According to DFT (LDA), Ge substituting for Si in YPt2Si in Pnma (1 in 8) (remark: doubtful: it includes the strain energy of another functional's geometry) has a substitution energy of 0.60 eV.
According to mBEEF, the (100) surface of La2Pd2Te in P4/mbm (7.8 Å film) has a density of states within about 0.2 eV of the Fermi level of 0.580 states/eV per atom.
At the r²SCAN+rVV10 level, tetragonal Zn3GaAl12 in No. 123 shows a density of states within about 0.4 eV of the Fermi level of 0.363 states/eV per atom.
At the DFT-PBEsol level, neutral interstitial Rb in trigonal RbScFeCl6 in No. 149 (27-atom supercell, referenced to the pure elements) shows a formation energy of -1.30 eV.
According to SG4, the (100) surface of Pd8Au3 in C2/m (8.5 Å film) has a computed band gap of 0.00 eV.
According to DFT (r2SCAN), orthorhombic NbNiB2 (001) in No. 62 (slab thickness = 8.1 Å) has a mean distance to the nearest neighbour of 1.979 Å, a distance between the film's outermost nuclei of 6.760 Å and a shortest distance between two atoms of 1.712 Å.
At the r²SCAN+SOC level, a neutral Zr-site vacancy (8-fold site) in hexagonal Zr5Sn3C in No. 193 (36-atom supercell, referenced to the pure elements) (remark: doubtful: it includes the strain energy of another functional's geometry) shows a formation energy of 1.82 eV.
According to TM, W replacing Zr in tetragonal Co2ZrSi2 in No. 139 (site fraction 1/5) has a substitution energy of 3.26 eV.
According to DFT (LDA), neutral interstitial Cu in tetragonal BaAg2CuF8 in No. 82 (24-atom supercell, referenced to the pure elements) (remark: doubtful: it includes the strain energy of another functional's geometry) has a formation energy of -1.60 eV.
According to MACE-MPA-0 (machine-learned potential), orthorhombic Sr4SnSiO8 in No. 22 has a transverse speed of sound in a polycrystal of 2.637 km/s and an elastic Debye temperature of 342.3 K.
At the hybrid DFT (HSE06) level, orthorhombic MgVO3 (010) in No. 63 (slab thickness = 5.1 Å) shows a mean distance to the nearest neighbour of 1.808 Å, a distance between the film's outermost nuclei of 4.629 Å and a shortest distance between two atoms of 1.577 Å.
At the DFT-PBEsol level, V substituting for Hf in Hf2S in P63/mmc (1 in 16) shows a density of states within about 0.4 eV of the Fermi level of 0.550 states/eV per atom, a spin polarisation near the Fermi level of 9.13 %, a net spin moment of the cell of 1.207 μB and a largest spin moment on one atom of 0.994 μB.